Within r2SCAN meta-GGA, orthorhombic Er1 Pt1 (Pnma) is found to have an average Bader volume of Er of 15.4 Å3 and an average Bader volume of Pt of 27.0 Å3.